{"formula": "rhombohedral ZnInGaO4 (IGZO)", "sg": "R3m, #160", "case": "K_{In}", "xc": "DD-RSH-CAM", "luminescence band width at room temperature for capture of an electron by the defect with charge -1 [eV]": 0.65}